Simulation summary

| Compound | Space group | System | Theory | Calculated band gap [eV] | measured |
|---|---|---|---|---|---|
| intermetallic Zr3Ir (101) surface | #121 | 12.5 Å film | DFT (PBEsol) | 0.0 | bulk Zr3Ir (I-42m): band gap = 0 eV (a metal, no gap) |